{"formula": "Nb3Os", "sg": "P4/mmm", "xc": "phonons alone in r2SCAN, at 300 K", "electron λ_mfp (300 K, r2SCAN) [nm]": 17.2}
{"formula": "Nb2GeB2", "sg": "P-6m2", "xc": "phonons alone in r2SCAN, at 300 K", "electron λ_mfp (300 K, r2SCAN) [nm]": 8.1}
{"formula": "Th2Mo2C3", "sg": "C2/m", "xc": "phonons alone in r2SCAN, at 300 K", "electron λ_mfp (300 K, r2SCAN) [nm]": 7.3}
{"formula": "Sc2NCl2", "sg": "P-3m1", "xc": "phonons alone in r2SCAN, at 300 K", "electron λ_mfp (300 K, r2SCAN) [nm]": 5.9}
{"formula": "CaPd3In2", "sg": "P6mm", "xc": "phonons alone in r2SCAN, at 300 K", "electron λ_mfp (300 K, r2SCAN) [nm]": 22.3}
{"formula": "Ti3GeN2", "sg": "R3m", "xc": "phonons alone in r2SCAN, at 300 K", "electron λ_mfp (300 K, r2SCAN) [nm]": 4.0}
{"formula": "NaGa4", "sg": "I4/mmm", "xc": "phonons alone in r2SCAN, at 300 K", "electron λ_mfp (300 K, r2SCAN) [nm]": 13.8}
{"formula": "TiAs", "sg": "P63/mmc", "xc": "phonons alone in r2SCAN, at 300 K", "electron λ_mfp (300 K, r2SCAN) [nm]": 6.7}
{"formula": "LaMgCu2", "sg": "P63/mmc", "xc": "phonons alone in r2SCAN, at 300 K", "electron λ_mfp (300 K, r2SCAN) [nm]": 4.0}
{"formula": "SrNiCuAs2", "sg": "I-4m2", "xc": "phonons alone in r2SCAN, at 300 K", "electron λ_mfp (300 K, r2SCAN) [nm]": 5.0}
{"formula": "MgNiAs", "sg": "P4/nmm", "xc": "phonons alone in r2SCAN, at 300 K", "electron λ_mfp (300 K, r2SCAN) [nm]": 4.7}
{"formula": "BaRu2P2", "sg": "I4/mmm", "xc": "phonons alone in r2SCAN, at 300 K", "electron λ_mfp (300 K, r2SCAN) [nm]": 11.8}
{"formula": "PrPd2Al3", "sg": "P6/mmm", "xc": "phonons alone in r2SCAN, at 300 K", "electron λ_mfp (300 K, r2SCAN) [nm]": 9.3}
{"formula": "MgRh4Al3", "sg": "P4/mmm", "xc": "phonons alone in r2SCAN, at 300 K", "electron λ_mfp (300 K, r2SCAN) [nm]": 75.1}
{"formula": "GaZr2GeTe2", "sg": "P-4m2", "xc": "phonons alone in r2SCAN, at 300 K", "electron λ_mfp (300 K, r2SCAN) [nm]": 13.0}
{"formula": "CaYTe2", "sg": "P4/mmm", "xc": "phonons alone in r2SCAN, at 300 K", "electron λ_mfp (300 K, r2SCAN) [nm]": 7.3}
{"formula": "HP-LaPdSn", "xc": "phonons alone in r2SCAN, at 300 K", "electron λ_mfp (300 K, r2SCAN) [nm]": 11.8}
{"formula": "beta-MgPd3", "sg": "Pm-3m", "xc": "phonons alone in r2SCAN, at 300 K", "electron λ_mfp (300 K, r2SCAN) [nm]": 15.0}
{"formula": "PtTl", "sg": "P6/mmm", "xc": "phonons alone in r2SCAN, at 300 K", "electron λ_mfp (300 K, r2SCAN) [nm]": 11.2}
{"formula": "BaPtC3", "sg": "R-3m", "xc": "phonons alone in r2SCAN, at 300 K", "electron λ_mfp (300 K, r2SCAN) [nm]": 37.1}
{"formula": "Ni2HfSb", "sg": "P63/mmc", "xc": "phonons alone in r2SCAN, at 300 K", "electron λ_mfp (300 K, r2SCAN) [nm]": 4.4}
{"formula": "HfAs", "sg": "Fm-3m", "xc": "phonons alone in r2SCAN, at 300 K", "electron λ_mfp (300 K, r2SCAN) [nm]": 2.4}
{"formula": "LiPd2Sb", "sg": "Fm-3m", "xc": "phonons alone in r2SCAN, at 300 K", "electron λ_mfp (300 K, r2SCAN) [nm]": 6.1}
{"formula": "Cu3TiTe4", "sg": "P-43m", "xc": "phonons alone in r2SCAN, at 300 K", "electron λ_mfp (300 K, r2SCAN) [nm]": 2.2}
{"formula": "Li2PdPtH2", "sg": "Pmmm", "xc": "phonons alone in r2SCAN, at 300 K", "electron λ_mfp (300 K, r2SCAN) [nm]": 29.8}
{"formula": "CaVB4", "sg": "P6/mmm", "xc": "phonons alone in r2SCAN, at 300 K", "electron λ_mfp (300 K, r2SCAN) [nm]": 6.3}
{"formula": "ScBeAlSi2", "sg": "P3m1", "xc": "phonons alone in r2SCAN, at 300 K", "electron λ_mfp (300 K, r2SCAN) [nm]": 14.4}
{"formula": "ThRh2B2C", "sg": "I4/mmm", "xc": "phonons alone in r2SCAN, at 300 K", "electron λ_mfp (300 K, r2SCAN) [nm]": 15.1}
{"formula": "RbSrAu2Sb2", "sg": "P-3m1", "xc": "phonons alone in r2SCAN, at 300 K", "electron λ_mfp (300 K, r2SCAN) [nm]": 18.3}
{"formula": "RuSb", "sg": "Pnma", "xc": "phonons alone in r2SCAN, at 300 K", "electron λ_mfp (300 K, r2SCAN) [nm]": 2.6}
{"formula": "MgZr3P4", "sg": "Pm-3m", "xc": "phonons alone in r2SCAN, at 300 K", "electron λ_mfp (300 K, r2SCAN) [nm]": 5.8}
{"formula": "BaCd", "sg": "Pm-3m", "xc": "phonons alone in r2SCAN, at 300 K", "electron λ_mfp (300 K, r2SCAN) [nm]": 6.3}